We ran r²SCAN+rVV10 on a bilayer of α-In2Se3-type In2S3 (fourfold side down) on α-In2Se3-type In2S3 (fourfold side up) in AcBbA CbBaC stacking (bottom-up stacking notation, uppercase anions) (remark: not checked against measurements; a layer's own planes slip at some shifts, so it may keep its form only by symmetry) and found that its energy relative to AcBbA BaAcB stacking is 5.28 meV per unit cell, its interlayer spacing between the facing atomic planes is 3.009 Å, its interlayer shear mode of rigid layers is 14.7 cm-1 and its interlayer breathing mode of rigid layers is 24.3 cm-1.

When a bilayer of α-In2Se3 (fourfold side down) on α-In2Se3 (fourfold side up) in AcBbA AcCbA stacking (bottom-up stacking notation, uppercase anions) is calculated with optB86b-vdW (remark: not checked against measurements; sensitive to the choice of valence shells), the energy relative to AcBbA BaAcB stacking is 92.42 meV per unit cell and the interlayer spacing between the facing atomic planes is 3.809 Å.

When a bilayer of α-In2Se3-type Ga2S3 (fourfold side down) on α-In2Se3-type Ga2S3 (fourfold side up) in AcBbA AcCbA stacking (bottom-up stacking notation, uppercase anions) is calculated with r²SCAN+rVV10 (remark: not checked against measurements), the energy relative to AcBbA BaAcB stacking is 68.32 meV per unit cell and the interlayer spacing between the facing atomic planes is 3.841 Å.

We ran HSE06-D3(BJ) on r²SCAN+rVV10 geometries on a bilayer of α-In2Se3-type Ga2Se3 (fourfold side down) on α-In2Se3-type Ga2Se3 (fourfold side up) in AcBbA CbBaC stacking (bottom-up stacking notation, uppercase anions) (remark: not checked against measurements; sensitive to the layer spacing, which this method didn't relax) and found that its energy relative to AcBbA BaAcB stacking is -5.69 meV per unit cell.